Calculated properties

Formula & Symmetry & Case & Theory & Result \\
\hline
Co$_2$PdTe$_6$ & P$\bar{3}$1m, trigonal & - & r2SCAN+rVV10 & exfoliation energy 38.7 meV/Å² \\
(0001) Mg$_2$PtGa surface & P6$_3$/mmc, hexagonal & - & DFT (r2SCAN) & work function 3.0 eV \\
CuBe$_2$AlSe$_4$ & I$\bar{4}$, tetragonal & As incorporated on the Se sublattice (As$_{\mathrm{Se}}$) & the study of a defect (r2SCAN, against HSE06's band edges) & defect's formation energy in mid-gap, under the growth that favours it 0.63 eV \\
BaScON & P4/nmm, tetragonal & - & DFT (r2SCAN) & volume 17 Å³ per atom \\